According to r2SCAN+rVV10, a random alloy of CdTe0.886Se0.114 [F-43m] has a formation energy from the elements of -0.54 eV/atom.
At the DFT-r2SCAN level, a randomly mixed alloy of WMo (Mo fraction 0.25) [Im-3m] shows a formation energy from the elements of 0.00 eV/atom.